According to GGA-PBE, trigonal Er6MnSi2S14 (space group P3) has a unit-cell edge length a of 9.748 Å and a length of lattice vector c of 5.714 Å.

At the PBE+D3(BJ) level, trigonal tantalum tin selenide (TaSnSe4) (space group P-3m1) ((0001)-plane biaxial strain: -1.5%) shows a unit-cell edge length a of 3.595 Å, a length of lattice vector c of 12.25 Å, a ρ of 7.456 g/cm^3, an average nearest-neighbor distance of 2.645 Å, a min. Ta–1NN distance of 2.622 Å and a first-shell Ta bond distance (max.) of 2.622 Å.

According to GGA-PBEsol, Nb2Si3C5 (space group R3m) has a unit-cell edge length a of 3.173 Å, a length of lattice vector c of 40.64 Å, a ρ of 4.641 g/cm^3 and an average nearest-neighbor distance of 1.938 Å.

At the PBE+U level, Rb2CrW3O12 (space group C2/m) shows a unit-cell edge length a of 12.45 Å, a unit-cell parameter b of 7.357 Å, a length of lattice vector c of 7.260 Å and an angle β between the conventional lattice vectors a and c of 124.1 deg.

At the r²SCAN level, monoclinic tantalum niobium nitride (Ta5NbN6) (space group Cm) (at a pressure of 20 GPa) shows a unit-cell edge length a of 10.23 Å, a unit-cell parameter b of 5.729 Å, a length of lattice vector c of 5.114 Å, a ρ of 13.85 g/cm^3, an average nearest-neighbor distance of 2.051 Å and a min. Nb–1NN distance of 2.134 Å.

At the GGA-PBEsol level, orthorhombic Hf3SiO8 (space group Immm) (uniaxially strained by +1.6% along [010]) shows a unit-cell edge length a of 6.146 Å, a unit-cell parameter b of 6.656 Å, a length of lattice vector c of 6.617 Å, a ρ of 8.485 g/cm^3, an average nearest-neighbor distance of 1.912 Å and a min. Si–1NN distance of 1.818 Å.

At the GGA-PBEsol level, PtPdNi2Si4 (space group Pm) (+1.5% uniaxial strain along [010]) shows a unit-cell edge length a of 5.321 Å, a unit-cell parameter b of 3.469 Å, a length of lattice vector c of 5.757 Å, a ρ of 8.301 g/cm^3, an average nearest-neighbor distance of 2.320 Å and a min. Si–1NN distance of 2.296 Å.

At the r²SCAN level, orthorhombic NaCuH2S2 (space group Pccm) ((010)-plane biaxial strain: +1%) shows a unit-cell edge length a of 4.733 Å, a unit-cell parameter b of 6.480 Å, a length of lattice vector c of 6.442 Å, a ρ of 2.567 g/cm^3, an average nearest-neighbor distance of 1.761 Å and a min. S–1NN distance of 1.352 Å.

At the GGA-PBE level, cubic manganese sulfide (Mn3S4) (space group Fd-3m) shows a unit-cell edge length a of 9.973 Å, a ρ of 3.925 g/cm^3, an average nearest-neighbor distance of 2.337 Å, a min. S–1NN distance of 2.307 Å and a first-shell S bond distance (max.) of 2.411 Å.

At the LDA level, orthorhombic barium zirconium germanide (BaZrGe2) (space group Pmn2_1) (uniaxially strained by +2% along [010]) shows a unit-cell edge length a of 3.852 Å, a unit-cell parameter b of 8.839 Å, a length of lattice vector c of 5.469 Å, a ρ of 6.668 g/cm^3, an average nearest-neighbor distance of 2.759 Å and a min. Ge–1NN distance of 2.590 Å.

According to GGA-PBE, orthorhombic ordered Si1.5Ge0.5C (space group Cmc2_1) has a unit-cell edge length a of 3.228 Å, a unit-cell parameter b of 17.80 Å, a length of lattice vector c of 5.582 Å, a ρ of 3.747 g/cm^3 and an average nearest-neighbor distance of 1.997 Å.

According to r²SCAN, Ta3Nb3C2As4 (space group P-3m1) has a unit-cell edge length a of 3.307 Å, a length of lattice vector c of 19.71 Å, a ρ of 10.19 g/cm^3 and an average nearest-neighbor distance of 2.455 Å.

According to GGA-PBE, tetragonal ordered SrHf0.5Zr0.5O3 (space group P4/mcc) ((001)-plane biaxial strain: +0.75%) has a unit-cell edge length a of 5.843 Å, a length of lattice vector c of 8.341 Å, a ρ of 6.310 g/cm^3, an average nearest-neighbor distance of 2.205 Å, a min. Zr–1NN distance of 2.085 Å and a first-shell Zr bond distance (max.) of 2.120 Å.

According to GGA-PBE, cubic Y3ScCu4 intermetallic (space group Im-3m) has a unit-cell edge length a of 6.861 Å, a ρ of 5.820 g/cm^3 and an average nearest-neighbor distance of 2.971 Å.

According to GGA-PBEsol, rhombohedral ordered LiCd0.5Zn0.5F3 (space group R3) has a unit-cell edge length a of 5.228 Å, a length of lattice vector c of 14.08 Å, a ρ of 4.569 g/cm^3, an average nearest-neighbor distance of 1.971 Å, a min. Li–1NN distance of 1.921 Å and a first-shell Li bond distance (max.) of 2.181 Å.

At the PBE+U level, tetragonal strontium vanadium ruthenium oxide (Sr3VRuO7) (space group I4mm) shows a unit-cell edge length a of 3.935 Å and a length of lattice vector c of 20.40 Å.

According to PBE+U, NaCoNiF6 (space group P42nm) has a unit-cell edge length a of 4.815 Å and a length of lattice vector c of 9.488 Å.

At the GGA-PBE level, monoclinic Sc2In2AlGaN6 (space group Pm) ((010)-plane biaxial strain: -1%) shows a unit-cell edge length a of 5.482 Å, a unit-cell parameter b of 3.196 Å, a length of lattice vector c of 7.598 Å, a ρ of 6.242 g/cm^3, an average nearest-neighbor distance of 2.162 Å and a min. Sc–1NN distance of 2.162 Å.

According to GGA-PBE, monoclinic GeCSe4 (space group Cc) has a unit-cell edge length a of 13.13 Å, a unit-cell parameter b of 9.079 Å, a length of lattice vector c of 5.859 Å, a ρ of 4.047 g/cm^3, an average nearest-neighbor distance of 2.124 Å and an angle β between the conventional lattice vectors a and c of 109.7 deg.

According to PBE+U, Gd2Fe15Cu2 (space group R-3m) has a unit-cell edge length a of 8.477 Å and a length of lattice vector c of 12.21 Å.

At the GGA-PBEsol level, monoclinic AlInGa4P4As2 (space group Cm) ((100)-plane biaxial strain: +1%) shows a unit-cell edge length a of 6.816 Å, a unit-cell parameter b of 11.97 Å, a length of lattice vector c of 6.909 Å, a ρ of 4.350 g/cm^3, an average nearest-neighbor distance of 2.400 Å and a min. Al–1NN distance of 2.408 Å.

At the GGA-PBE level, PdPt3Ge4 (space group Pm) (+2.25% biaxial strain in the (010) plane) shows a unit-cell edge length a of 5.953 Å, a unit-cell parameter b of 3.607 Å, a length of lattice vector c of 6.353 Å, a ρ of 11.96 g/cm^3, an average nearest-neighbor distance of 2.529 Å and a min. Ge–1NN distance of 2.520 Å.

According to GGA-PBE, orthorhombic strontium samarium chromium telluride (Sr2SmCrTe5) (space group Cmc2_1) has a unit-cell edge length a of 4.514 Å, a unit-cell parameter b of 19.88 Å and a length of lattice vector c of 13.67 Å.

At the PBE+D3(BJ) level, monoclinic niobium tungsten molybdenum sulfide (NbWMoS6) (space group Cm) shows a unit-cell edge length a of 11.89 Å, a unit-cell parameter b of 3.211 Å, a length of lattice vector c of 9.470 Å, a ρ of 5.961 g/cm^3, an average nearest-neighbor distance of 2.407 Å and an angle β between the conventional lattice vectors a and c of 119.4 deg.